DFT results

Q: What does r²SCAN+D3(BJ) give for C₂₀H₁₆ [#2] (under 1.5 GPa) (remark: doubtful: the cell isn't fully relaxed)?
A: The CBM effective mass is 3.53 mₑ.

Task: estimate the HLE16 result for GaAuOS [#14].
Answer: CBM effective mass 0.82 mₑ

Task: estimate the PBEsol result for TaSrH₇ [#11] (remark: doubtful).
Answer: CBM effective mass 2.29 mₑ

Q: What does revTPSS give for Ga₂CuPS₂ [#119] (uniaxial ε_[001] = +4.5%, ε_⊥ = 0)?
A: The CBM effective mass is 0.11 mₑ.

Q: What does HSE06+D3 give for C₃H₉ClSi [#11] ((100) biaxial strain, ε_∥ = +3%, ε_⊥ = 0)?
A: The CBM effective mass is 0.55 mₑ.

Task: estimate the r2SCAN result for InSbF6 [R-3] (remark: doubtful: two programs disagree under PBEsol).
Answer: CBM effective mass 0.86 mₑ

Q: What does r2SCAN give for R-Nb₂O₅ (under biaxial strain of +0.75% in the (100) plane)?
A: The CBM effective mass is 0.72 mₑ.
Experimentally, Nb2O5 (α) has an electron mass of 4 m_e (oxygen-deficient, n-type, Seebeck effect).

Task: estimate the r2SCAN result for HgPb₃SSe₃ [#6].
Answer: CBM effective mass 0.35 mₑ

Task: estimate the r²SCAN+rVV10 result for SiSe₂ [#164] ((0001) biaxial strain, ε_∥ = +2.25%, ε_⊥ = 0).
Answer: CBM effective mass 0.33 mₑ

Q: What does r2SCAN give for Ta₂S₅ [#15]?
A: The CBM effective mass is 0.29 mₑ.

Q: What does r2SCAN give for AlInCu₂S₂Se₂ [#1] (under 1.5 GPa)?
A: The CBM effective mass is 0.16 mₑ.

Task: estimate the HSE06 result for Sr2CuGaO3S [P4/nmm] (+5.4% shear strain between [001] and [110]).
Answer: CBM effective mass 0.30 mₑ

Q: What does r²SCAN+D3(BJ)-ATM give for Ca2Ti2SnO8 [C2/m] (+3% uniaxial strain along [001], other dimensions held) (remark: doubtful)?
A: The CBM effective mass is 2.20 mₑ.

Task: estimate the HSE06 result for TaRbP₂O₈ [#12] (uniaxial ε_[001] = +1.5%, ε_⊥ = 0) (remark: doubtful).
Answer: CBM effective mass 1.11 mₑ

Task: estimate the r2SCAN result for Al₂BiLaO₆ [#123].
Answer: CBM effective mass 0.44 mₑ

Task: estimate the MS2 result for Ba₂SrTe₃ [#164] (keeping the SrPb₂Te₃ lattice).
Answer: CBM effective mass 0.31 mₑ